Within r2SCAN, K5BiO4 (Cm) is found to have a formation energy of -1.35 eV per atom.